Calculated properties

Crystal; Symmetry; System; Functional; Remark; Result
As2Ga2KSi4Zr8; Cmmm, orthorhombic; -; r²SCAN; -; "ρ 5.74 g/cm3; energy relative to the most stable decomposition products 12 meV per atom; cohesive energy 5.45 eV/atom; DOS(EF) 0.30 per eV per atom"
B4Hg2Ti3; P-3m1, trigonal; -; r²SCAN+rVV10; -; average volume per atom 12.1 Å3/atom
Ba2CaO6Te; Fm-3m, cubic; -; r²SCAN; -; "self-trapped hole level depth 1.78 eV; EST(h⁺) 0.47 eV"
HoNi6PbPt24; P4/mmm, tetragonal; -; r²SCAN; -; average volume per atom 15.0 Å3/atom
Al4CaCo2La; P2_1/m, monoclinic; (001)-oriented surface; RPBE; relaxed again to a volume 8% larger than its try's; RPBE adsorption energy of N -0.93 eV
O5Sc2Ti; Pnma, orthorhombic; -; HSE; -; theoretical band gap 4.90 eV
Si2Ta3W; Fmm2, orthorhombic; (100)-oriented surface; r²SCAN; -; work function Φ 4.46 eV
As2InW13; P4/mmm, tetragonal; -; r²SCAN; -; average volume per atom 16.8 Å3/atom
NiRuSc2Te2; I-42d, tetragonal; (110)-oriented surface; HSE06, as a correction to r²SCAN+rVV10; -; "HSE06 ionization potential of the most stable surface 3.47 eV; electron affinity χ calculated with HSE06 2.76 eV"
Bi3OTl5; I4/mcm, tetragonal; (114)-oriented surface; r²SCAN+rVV10; perhaps lowered by a distortion; γ_surf 0.34 J m⁻²
Cs2F6NaTl; Fm-3m, cubic; -; HSE; -; theoretical band gap 5.72 eV
C5SbTi6; P-3m1, trigonal; -; r²SCAN; the magnetic order is undecided; "largest atomic magnetic moment 0.14 Bohr magnetons; magnetisation μ0M 0.04 T; magnitude of the spin polarisation of the Fermi-level density of states 33 %; min(E_non-FM) − EFM 1 meV per magnetic atom"